r²SCAN+U predicts that Zn2Fe7O12 (I41/amd) has a largest local moment of 4.02 μB, a saturation magnetization of 1.33 T and a lowest energy among non-FM spin configurations, referenced to FM of -45 meV per magnetic atom. r²SCAN gives YTc4P2 (#65) a ΔEf of -0.79 eV atom⁻¹. r²SCAN gives a neutral Mg vacancy in Mg3Au2Sn (P4/mmm) (Mg-rich) an energy of formation of 1.14 eV. r²SCAN gives interstitial H in ScPd7Si2 (I4/mmm) a H binding energy (one added atom) of -0.14 eV, a change in cell volume induced by one extra hydrogen atom of 1.8 Å^3 and a change in total magnetic moment of the cell on adding one H atom of 0.00 μB. r²SCAN predicts that AgCu2AsS4 (#31) has a magnetization M of 0.00 μ_B/atom. r²SCAN+U gives Ho8Cr7WO32 (#23) (remark: 4f levels left out) a calculated bandgap energy of 0.43 eV. HSE predicts that Cd3BeTe4 (P-43m) has a calculated bandgap energy of 2.09 eV. r²SCAN+rVV10 gives ZnMnIn4S8 (#8) a ΔEf of -0.78 eV atom⁻¹.